First-principles data

AlF3 (space group P6/mmm) was studied in r2SCAN+rVV10, where its total magnetic moment per atom equals 0.00 μ_B/atom.
Ca2Pd6H (space group R3m, no. 160) was studied in DFT-r2SCAN, where its total magnetic moment per atom equals 0.00 μ_B/atom.
La2SbI2 (space group P-3m1) was studied in vdW-DF3-opt2, where its total magnetic moment per atom equals 0.00 μ_B/atom.
Within r2SCAN+rVV10, Na2MgSn (space group P63/mmc, no. 194) is found to have a total magnetic moment per atom of 0.00 μ_B/atom.
Within DFT-r2SCAN, KLiSiF6 (space group F-43m) is found to have a total magnetic moment per atom of 0.00 μ_B/atom.
Within DFT-r2SCAN, CaPd5 (space group P4/mmm) (remark: the magnetic order is undecided) is found to have a total magnetic moment per atom of 0.10 μ_B/atom.
AcMgI (space group P-3m1, no. 164) was studied in vdW-DF-cx, where its total magnetic moment per atom equals 0.18 μ_B/atom.
Within r2SCAN+rVV10, PdSnF8 (space group C2/m, no. 12) is found to have a total magnetic moment per atom of 0.00 μ_B/atom.